Relaxed structures from a DFT study of Cu substituting for Al at the Σ11 (113)[1-10] symmetric tilt grain boundary in L12 Al3Sc

They can include metastable forms and reference structures, such as a clean host or a free molecule. Learned potentials proposed many of the starting structures, and made any amorphous part.

A bicrystal and its third vector (Al131CuSc44), relaxed in r2SCAN:
176
Lattice="11.5587 0 -0.0053 -2.8897 9.5839 0.0002 -0.0126 -0.0033 27.6595" pbc="T T T"
Al 4.334 4.71 0
Al 10.113 4.71 -0.001
Sc 1.445 4.839 0.005
Sc 7.223 4.839 0
Al 0.032 9.571 0.004
Al 2.858 9.571 0.005
Al 5.811 9.572 0
Al 8.636 9.57 0
Al -0.009 2.577 1.359
Al 2.898 2.577 1.353
Al 5.769 2.578 1.354
Al 8.676 2.577 1.353
Al 1.443 7.409 1.39
Al 7.222 7.41 1.385
Sc -1.447 7.399 1.475
Sc 4.333 7.4 1.47
Sc 4.333 0.417 2.614
Sc 10.112 0.417 2.615
Al 1.443 0.469 2.558
Al 7.223 0.469 2.558
Al 0.009 5.194 2.559
Al 2.878 5.195 2.555
Al 5.787 5.194 2.555
Al 8.657 5.195 2.555
Sc 1.445 3.05 3.835
Al 4.334 3.054 3.811
Sc 7.223 3.052 3.835
Al 10.114 3.053 3.809
Al -0.002 7.847 3.856
Al 2.888 7.848 3.852
Al 5.777 7.847 3.852
Al 8.667 7.847 3.852
Sc -1.447 5.664 5.046
Sc 4.332 5.664 5.045
Al 0.001 0.876 5.075
Al 2.887 0.877 5.068
Al 5.779 0.877 5.068
Al 8.666 0.875 5.067
Al 1.443 5.668 5.055
Al 7.222 5.667 5.054
Al 0 3.494 6.309
Al 2.889 3.496 6.307
Al 5.778 3.496 6.306
Al 8.667 3.496 6.304
Al -1.447 8.275 6.319
Sc 1.443 8.281 6.312
Al 4.332 8.277 6.312
Sc 7.22 8.28 6.308
Sc 1.447 1.307 7.537
Al 4.336 1.317 7.529
Sc 7.225 1.307 7.533
Al 10.114 1.315 7.528
Al -0.003 6.09 7.534
Al 2.888 6.094 7.54
Al 5.775 6.093 7.544
Al 8.665 6.092 7.537
Al 1.446 3.922 8.793
Sc 4.33 3.932 8.808
Al 7.221 3.925 8.788
Sc 10.115 3.927 8.798
Al 0.004 8.712 8.782
Al 2.887 8.713 8.778
Al 5.776 8.711 8.776
Al 8.667 8.712 8.776
Al 0.002 1.738 9.991
Al 2.892 1.741 9.994
Al 5.779 1.739 9.985
Al 8.671 1.745 9.984
Al -1.444 6.536 10.046
Sc 1.432 6.535 9.977
Sc 7.215 6.539 10.006
Al 4.298 6.544 10.102
Sc -1.434 9.167 11.232
Sc 4.345 9.189 11.212
Al 0.016 4.401 11.287
Al 2.876 4.448 11.319
Al 5.79 4.389 11.276
Al 8.653 4.395 11.281
Al 1.493 9.062 11.333
Al 7.223 9.117 11.281
Al 1.454 2.179 12.441
Sc 4.338 2.185 12.362
Al 7.228 2.182 12.44
Sc 10.121 2.192 12.363
Cu 2.889 6.95 12.44
Al 0.083 7.007 12.496
Al 5.706 7.015 12.49
Al 8.671 7.009 12.479
Al 0.021 0.013 13.828
Al 2.839 0.011 13.828
Al 8.624 0.012 13.819
Sc 1.41 4.719 13.847
Sc 7.2 4.754 13.823
Al -1.463 4.88 13.833
Al 4.284 4.924 13.79
Al 2.909 9.564 13.791
Al 2.869 7.024 15.043
Al 1.413 2.167 15.212
Al 7.19 2.17 15.195
Al -0.034 6.997 15.183
Al 5.758 7.004 15.181
Al 8.658 7.006 15.18
Sc 4.303 2.186 15.287
Sc 10.083 2.182 15.296
Al -0.014 4.385 16.386
Al 2.861 4.402 16.359
Al 5.763 4.389 16.366
Al 8.632 4.388 16.375
Al 1.426 9.105 16.363
Al 7.2 9.113 16.381
Sc -1.467 9.165 16.447
Sc 4.308 9.164 16.425
Al -1.466 6.528 17.636
Al 4.306 6.532 17.601
Al -0.026 1.733 17.678
Al 2.865 1.738 17.668
Al 5.754 1.733 17.663
Al 8.641 1.733 17.67
Sc 1.427 6.533 17.652
Sc 7.203 6.53 17.66
Al 1.421 3.917 18.867
Sc 4.309 3.922 18.852
Al 7.197 3.914 18.867
Sc 10.088 3.917 18.86
Al -0.019 8.704 18.89
Al 2.865 8.704 18.879
Al 5.755 8.704 18.883
Al 8.643 8.706 18.889
Sc 1.421 1.3 20.123
Al 4.31 1.308 20.127
Sc 7.198 1.299 20.122
Al 10.088 1.307 20.13
Al -0.021 6.086 20.127
Al 2.865 6.088 20.118
Al 5.753 6.087 20.119
Al 8.644 6.085 20.125
Al 4.31 8.267 21.344
Al -0.023 3.489 21.358
Al 2.865 3.489 21.351
Al 5.754 3.488 21.351
Al 8.643 3.488 21.353
Al -1.468 8.267 21.352
Sc 1.421 8.274 21.357
Sc 7.199 8.273 21.353
Al -0.022 0.868 22.595
Al 2.863 0.869 22.59
Al 5.756 0.869 22.589
Al 8.642 0.868 22.59
Sc -1.469 5.657 22.623
Al 1.421 5.661 22.613
Sc 4.309 5.657 22.616
Al 7.199 5.661 22.608
Sc 1.42 3.045 23.821
Al 4.31 3.046 23.847
Sc 7.199 3.044 23.822
Al 10.089 3.046 23.849
Al -0.024 7.84 23.812
Al 2.865 7.841 23.807
Al 5.755 7.84 23.807
Al 8.645 7.84 23.808
Sc 4.31 0.41 25.043
Sc 10.088 0.409 25.044
Al 1.42 0.462 25.099
Al 7.199 0.463 25.1
Al -0.014 5.187 25.11
Al 2.854 5.188 25.104
Al 5.765 5.187 25.104
Al 8.634 5.187 25.105
Sc -1.468 7.392 26.194
Sc 4.311 7.393 26.189
Al -0.034 2.57 26.309
Al 2.873 2.57 26.305
Al 5.745 2.571 26.304
Al 8.652 2.57 26.305
Al 1.421 7.402 26.278
Al 7.2 7.402 26.274

A bicrystal and its third vector (Al65CuSc22), relaxed in r2SCAN:
88
Lattice="5.7793 0 -0.0054 2.8897 9.5839 -0.0042 -0.0259 -0.0043 27.6178" pbc="T T T"
Al 4.337 4.702 0.003
Sc 7.227 4.835 0.003
Al 5.812 9.57 0.001
Al 8.637 9.571 0.004
Al 2.899 2.576 1.354
Al 5.772 2.574 1.355
Al 7.225 7.409 1.387
Sc 4.335 7.398 1.472
Sc 4.334 0.415 2.617
Al 1.445 0.468 2.564
Al 2.881 5.192 2.557
Al 5.79 5.192 2.558
Sc 1.447 3.049 3.836
Al 4.337 3.052 3.812
Al 2.887 7.846 3.855
Al 5.781 7.846 3.854
Sc 4.334 5.662 5.045
Al 2.89 0.876 5.068
Al 5.781 0.877 5.07
Al 7.224 5.666 5.054
Al 2.891 3.495 6.303
Al 5.781 3.495 6.303
Al 4.333 8.277 6.314
Sc 7.222 8.279 6.312
Sc 1.451 1.307 7.533
Al 4.34 1.317 7.525
Al 2.888 6.093 7.537
Al 5.774 6.091 7.534
Al 1.447 3.925 8.783
Sc 4.335 3.936 8.803
Al 2.891 8.712 8.778
Al 5.781 8.712 8.777
Al 2.897 1.745 9.985
Al 5.786 1.736 9.979
Sc 7.206 6.539 9.968
Al 4.302 6.543 10.112
Sc 4.357 9.18 11.21
Al 2.873 4.448 11.306
Al 5.797 4.397 11.267
Al 7.272 9.063 11.323
Al 1.462 2.182 12.424
Sc 4.35 2.195 12.354
Cu 2.86 6.95 12.428
Al 5.82 7.011 12.483
Al 2.826 0.009 13.803
Sc 7.165 4.724 13.82
Al 4.266 4.942 13.764
Al 2.898 9.561 13.772
Al 2.844 7.02 15.024
Al 1.375 2.161 15.177
Al 5.728 6.993 15.156
Sc 4.268 2.185 15.265
Al 2.832 4.401 16.333
Al 5.736 4.385 16.346
Al 7.177 9.103 16.333
Sc 4.282 9.16 16.404
Al 2.831 1.733 17.64
Al 5.726 1.73 17.639
Al 4.283 6.529 17.576
Sc 7.182 6.531 17.621
Al 1.391 3.913 18.838
Sc 4.281 3.919 18.823
Al 2.838 8.7 18.851
Al 5.731 8.698 18.851
Sc 1.393 1.295 20.089
Al 4.282 1.304 20.098
Al 2.838 6.083 20.088
Al 5.729 6.084 20.085
Al 2.837 3.485 21.318
Al 5.729 3.485 21.318
Al 4.284 8.262 21.308
Sc 7.173 8.27 21.316
Al 2.836 0.865 22.554
Al 5.731 0.865 22.554
Sc 4.284 5.653 22.58
Al 7.174 5.658 22.57
Sc 1.395 3.039 23.784
Al 4.284 3.042 23.811
Al 2.837 7.835 23.77
Al 5.732 7.835 23.77
Sc 4.284 0.405 25.006
Al 1.395 0.458 25.06
Al 2.83 5.183 25.066
Al 5.739 5.183 25.066
Sc 4.284 7.389 26.153
Al 7.174 7.398 26.235
Al 2.848 2.566 26.267
Al 5.72 2.567 26.266
